β-indium monoselenide, +1% (0001) biaxial strain; rev-vdW-DF2; lowest optical phonon at the zone centre (negative if imaginary): 14.74 cm⁻¹
orthorhombic Mg2La3Sn in Cmmm, uniaxially strained by +1.2% along [010]; DFT-r2SCAN; theoretical band gap: 0.00 eV
tetragonal Co5AlCu in I4mm, +1.6% (001) biaxial strain; DFT-PBEsol; strain normal to the (001) plane: -2.612 %
monoclinic Y2CoIr2Rh in C2/m; OFR2; density of states within about 0.2 eV of the Fermi level: 0.848 states/eV per atom